Formula; Space group; System; Theory; Remark; Result
o-hafnium oxide; Pca2₁, No. 29; C-on-O substitution, O site, CN = 4 (Hf), d_avg = 2.18 Å, M = 0 μB (q = +4), 1 μB (q = +3), metastable at q = +4; DFT (r2SCAN); "it has rearranged away from the named sites; such energies were too low in their lab check"; "vertical emission energy for radiative electron capture at charge state +4 1.92 eV; optical ionization energy (vertical) for electron detrapping from charge +3 4.71 eV; vertical emission energy for recombination of a valence band hole with the defect in charge state +3 0.23 eV; Franck-Condon photoionization energy for hole release from charge +4 3.02 eV"
α-cristobalite SiO₂(101) surface with 4.9 single silanol groups per nm²; -; "C atom (in C4H11O2Si; bonded to 3 H and O) of the adsorbed product of the step O-Si(nPr)(OMe)2* + H2O → O-Si(nPr)(OH)(OMe)* + MeOH (earlier: Si(nPr)(OMe)3 binds at O-H and loses OMe as MeOH), coverage 0.61 × 10¹⁴ cm⁻²"; PBEsol ΔSCF on r2SCAN+rVV10 geometries; "not checked against measurements; the product may have lower forms"; core-level C 1s binding-energy shift (relative to C bonded to 3 H and O in gaseous Si(nPr)(OMe)3, a mean over 3 such atoms) -0.12 eV